Calculated properties

We ran PBE+D4 on In2B (space group Pnnm) (remark: doubtful: it includes the strain energy of another functional's geometry) and found that its formation energy is 0.60 eV/atom. When α-BeI2 is calculated with PBE+D3(BJ), the formation energy is -0.80 eV/atom. Experimentally, BeI2 (phase not stated) has a formation enthalpy of -192.5 kJ/mol (298.15 K). When K5SrCaP3 (space group I-4m2) is calculated with PBEsol+D3(BJ) (remark: doubtful: it includes the strain energy of another functional's geometry), the formation energy is -0.54 eV/atom. We ran PBE+D3(BJ) on a nanosheet of ZrNCl (space group R-3m) (1 monolayer) and found that its formation energy is -1.92 eV/atom. When Zn2GeSiN4 (space group Pc) is calculated with PBEsol, the formation energy is -0.58 eV/atom. We ran PBEsol on KLiZnS2 (space group I-4m2) and found that its formation energy is -1.15 eV/atom. When MgCdSe2 (space group P3m1) is calculated with SCAN (remark: doubtful: it includes the strain energy of another functional's geometry), the formation energy is -1.06 eV/atom. When In7N2P5 (space group Cm) is calculated with PBE+D3 (remark: doubtful: it includes the strain energy of another functional's geometry), the formation energy is -0.08 eV/atom. When Cd4S3O (space group Pm-3m) is calculated with PBEsol, the formation energy is -0.57 eV/atom. We ran BLYP on CuGaO2 (space group Pna21) (remark: doubtful: it includes the strain energy of another functional's geometry) and found that its formation energy is -1.16 eV/atom. We ran PBEsol on TaNbAsP (space group Imm2) and found that its formation energy is -0.87 eV/atom. When rocksalt AgCl is calculated with PET-OMat-S (machine-learned potential), the formation energy is -0.57 eV/atom. Measurements on it find a formation enthalpy of -127 kJ/mol, or -0.6581 eV/atom (298.15 K). We ran PBEsol on RuPd3 (space group Pm-3m) and found that its formation energy is 0.21 eV/atom. We ran PBEsol on CdZnS2 (space group P3m1) and found that its formation energy is -0.69 eV/atom. We ran MACE-MPA-0+D3(BJ) (machine-learned potential) on Li4SrCaNb4O14 (space group Amm2) and found that its formation energy is -2.81 eV/atom. We ran r2SCAN+D3(BJ) on a nanosheet of Sn2SSe3 (space group Cm) (1 monolayer) and found that its formation energy is -0.39 eV/atom. We ran PET-OMAD-S (machine-learned potential) on Ga3AlSb4 (space group P3m1) and found that its formation energy is -0.12 eV/atom. We ran vdW-DF on alpha-cristobalite GeO2 (space group P41212) (remark: doubtful: it includes the strain energy of another functional's geometry) and found that its formation energy is -1.42 eV/atom. In the lab, GeO2 (phase not stated) shows a formation enthalpy of -580 kJ/mol (298 K). When a sheet of In2TeSe (space group C2/m) (1 layer) is calculated with PET-OMAD-S+D3(BJ) (machine-learned potential), the formation energy is -0.09 eV/atom. When PdNiGeSi (space group Pmc21) is calculated with PBEsol, the formation energy is -0.50 eV/atom. We ran LDA on Li2Nb2N3F3 (space group C2) (remark: doubtful: it includes the strain energy of another functional's geometry) and found that its formation energy is -1.99 eV/atom. We ran r2SCAN on ZrTaNb4N6 (space group Cm) and found that its formation energy is -1.39 eV/atom. We ran r2SCAN on GaBNSb (space group Pmn21) and found that its formation energy is 0.01 eV/atom. We ran RPBE on sinoite (Si2N2O) (remark: doubtful: it includes the strain energy of another functional's geometry) and found that its formation energy is -1.45 eV/atom. Experimentally, it has a formation enthalpy of -925 kJ/mol (sinoite, 298.15 K).